* wurtzite MgTe: PBEsol (remark: without LO-TO splitting) top optical phonon 261 cm-1